First-principles data

Formula & Space group & System & Functional & Remark & Result \\
\hline
disilicon dinitride oxide & #36 & antimony-for-silicon substitution, charge +1, atom: Si with 1 O at 1.62 Å and 3 N at 1.70 to 1.74 Å, 3.1 Å from the defect & DFT (r2SCAN) & - & net Bader charge on Si in the ground state 3.13 e; change in Si Bader charge relative to the perfect crystal 0.00 e \\
the reaction cyclo[CH2CH2CH2CH2CH2CH2]* → cyclo[CH2CH2CH2CH2CH2CH]* + H* on Ru(10-11) & - & - & r2SCAN+rVV10//rev-vdW-DF2 & the same calculation in rev-vdW-DF2 missed its lab check & activation energy from the adsorbed reactant 0.56 eV; apparent activation barrier, referenced to the gas-phase reactant -0.34 eV \\